Calculated properties

compound  system  functional  remark  binding energy (positive if bound) relative to interstitial F 5.1 Å into the 4H-SiC (Fermi level at the VBM of 4H-SiC) [eV]  binding energy (positive if bound) relative to interstitial F 5.1 Å into the 4H-SiC (Fermi level at mid-gap of 4H-SiC) [eV]  binding energy (positive if bound) relative to interstitial F 5.1 Å into the 4H-SiC (Fermi level at the CBM of 4H-SiC) [eV]
•Si≡C3 center with F added close to the interface of SiO2 with (1-100)-oriented 4H-SiC  interface 1, 0.3 Å inside the 4H-SiC  r2SCAN  one site in one model; the site was built around H, so may be tight; a lower structure may be missing; not checked against measurements  5.60  6.52  5.16